Computed values

| formula | space group | case | method | result |
|---|---|---|---|---|
| Ag3ZnIn2 | P4/mmm, #123 | using the Mg3ZnIn2 cell parameters | r²SCAN | ⟨dNN⟩ 2.971 angstrom; average distance from the Ag site to its first coordination shell 3.118 angstrom |
| ScAgSn | Imm2, #44 | using the ScAgGa cell parameters | r²SCAN | ⟨dNN⟩ 2.709 angstrom; avg. NN distance at the Sn site (10 neighbors) 2.913 angstrom |
| W6MoSn | Pm-3, #200 | using the Nb6MoSn cell parameters | r²SCAN | ⟨dNN⟩ 2.666 angstrom; avg. NN distance at the W site (14 neighbors) 3.052 angstrom |
| CaZrPbO5 | P-1, #2 | +2.4% strain along the [100] axis, no transverse cell relaxation | r²SCAN | ⟨dNN⟩ 2.126 angstrom; shortest Pb nearest-neighbour distance 2.090 angstrom; maximum first-shell Pb–neighbour separation r_max 2.468 angstrom |
| Ca4TeSI2 | P2/m, #10 | using the Ba4TeSI2 cell parameters | r²SCAN | ⟨dNN⟩ 3.185 angstrom; avg. NN distance at the Ca site (6 neighbors) 3.443 angstrom |
| ZrNbVW | F-43m, #216 | using the TiNbVW cell parameters | r²SCAN | ⟨dNN⟩ 2.743 angstrom; avg. NN distance at the Zr site (8 neighbors) 2.743 angstrom |
| Ti2Nb2SeS | Imma, #74 | shear strain of +3.38% between the [010] and [001] directions | r2SCAN+D3(BJ) | ⟨dNN⟩ 2.559 angstrom; shortest Nb nearest-neighbour distance 2.577 angstrom; maximum first-shell Nb–neighbour separation r_max 3.326 angstrom |
| tetradymite-type Bi2Te2Se | - | shear strain of +3.6% between the [11-20] and [1-100] directions | r2SCAN+D3(BJ) | ⟨dNN⟩ 3.038 angstrom; shortest Bi nearest-neighbour distance 3.028 angstrom; maximum first-shell Bi–neighbour separation r_max 3.112 angstrom |
| BaLaSi2Ge2 | P-3m1 | on the lattice of BaLaAl2Ge2 | r²SCAN | ⟨dNN⟩ 2.793 angstrom; avg. NN distance at the Si site (3 neighbors) 2.559 angstrom |
| B2 TiCo | Pm-3m | +4.5% shear strain between [001] and [110] | r²SCAN | ⟨dNN⟩ 2.532 angstrom; shortest Co nearest-neighbour distance 2.532 angstrom; maximum first-shell Co–neighbour separation r_max 2.642 angstrom |
| AgCu2PS4 | Pmn21 | +2.4% uniaxial strain along [010], other dimensions held | r²SCAN | ⟨dNN⟩ 2.195 angstrom; shortest Cu nearest-neighbour distance 2.296 angstrom; maximum first-shell Cu–neighbour separation r_max 2.333 angstrom |
| Ga3AlAs2Bi2 | P3m1, #156 | using the Ga3AlAs2Sb2 cell parameters | r²SCAN | ⟨dNN⟩ 2.514 angstrom; avg. NN distance at the Bi site (4 neighbors) 2.635 angstrom |
| NiPtAl2 | Fm-3m, #225 | using the NiCuAl2 cell parameters | r²SCAN | ⟨dNN⟩ 2.515 angstrom; avg. NN distance at the Pt site (8 neighbors) 2.515 angstrom |
| ilmenite-type ZnGeO3 | - | under biaxial strain of +2.4% in the (0001) plane, other dimensions fixed | r²SCAN | ⟨dNN⟩ 1.926 angstrom; shortest Zn nearest-neighbour distance 2.019 angstrom; maximum first-shell Zn–neighbour separation r_max 2.019 angstrom |
| MgSnPAs | I212121, #24 | using the CdSnPAs cell parameters | r²SCAN | ⟨dNN⟩ 2.575 angstrom; avg. NN distance at the Mg site (4 neighbors) 2.605 angstrom |
| PbZnSnS3 | P3m1 | on the lattice of PbCdSnS3 | GGA-PBEsol | ⟨dNN⟩ 2.687 angstrom; avg. NN distance at the Zn site (6 neighbors) 2.696 angstrom |
| BaZrSb2O8 | P-3m1 | on the lattice of BaZrP2O8 | HSE06 | ⟨dNN⟩ 1.910 angstrom; avg. NN distance at the Sb site (4 neighbors) 1.817 angstrom |
| MgNa2SiSe4 | I-42m | on the lattice of MgAg2SiSe4 | HSE06 | ⟨dNN⟩ 2.406 angstrom; avg. NN distance at the Na site (4 neighbors) 2.692 angstrom |
| ZrMo4VN6 | R3, #146 | using the ZrNb4VN6 cell parameters | r²SCAN | ⟨dNN⟩ 2.161 angstrom; avg. NN distance at the Mo site (6 neighbors) 2.191 angstrom |
| Pb3Zn2SeTe4 | R3m, #160 | using the Hg3Zn2SeTe4 cell parameters | r²SCAN | ⟨dNN⟩ 2.742 angstrom; avg. NN distance at the Pb site (4 neighbors) 2.963 angstrom |
| Al5P3BiSb | R3m, #160 | shear strain of +5.4% between the [1-100] and [0001] directions | r²SCAN | ⟨dNN⟩ 2.452 angstrom; shortest Bi nearest-neighbour distance 2.619 angstrom; maximum first-shell Bi–neighbour separation r_max 2.728 angstrom |
| Ti4CN2 | I4/mmm | on the lattice of Hf4CN2 | r²SCAN | ⟨dNN⟩ 2.191 angstrom; average distance from the Ti site to its first coordination shell 2.261 angstrom |
| MgZnSi2Sb3P | P1 | +1.6% uniaxial strain along [001], other dimensions held | HSE06 | ⟨dNN⟩ 2.454 angstrom; shortest Si nearest-neighbour distance 2.298 angstrom; maximum first-shell Si–neighbour separation r_max 2.607 angstrom |
| GaSiO3 | P-31m | +0.75% shear strain between [0001] and [11-20] | r²SCAN | ⟨dNN⟩ 1.801 angstrom; shortest O nearest-neighbour distance 1.774 angstrom; maximum first-shell O–neighbour separation r_max 1.911 angstrom |